Calculated properties

1. KSbO2 in C2/c, no. 15: r²SCAN+rVV10 total magnetic moment per atom 0.00 Bohr magnetons per atom